Computed values

HSE06+D3(BJ) run on triclinic PN2F5 in #1 finished: mean atomic volume = 17.2 Å³ per atom
PET-MAD-S 1.6+D3(BJ) (machine-learned potential) run on orthorhombic PtK2Se2 in #71 finished: mean atomic volume = 26.3 Å³ per atom
DFT (PBEsol) run on rhombohedral SnAuCu in #166 finished: mean atomic volume = 18.7 Å³ per atom
r2SCAN meta-GGA run on Y2Fe4Si3Ge in Amm2 finished: mean atomic volume = 15.0 Å³ per atom
r²SCAN+D4 run on tetragonal Ag4NaCl5 in #139, +1.5% uniaxial deformation along [001] finished: mean atomic volume = 21.2 Å³ per atom
PET-OMat-S (machine-learned potential) run on orthorhombic YCaC4 in #65 finished: mean atomic volume = 14.7 Å³ per atom
GFN1-xTB (tight binding) run on orthorhombic Al2GaP3 in #44, under 4 GPa pressure finished: mean atomic volume = 20.7 Å³ per atom
MACE-MPA-0 (machine-learned potential) run on PdAu2Zn in I-4m2 finished: mean atomic volume = 16.4 Å³ per atom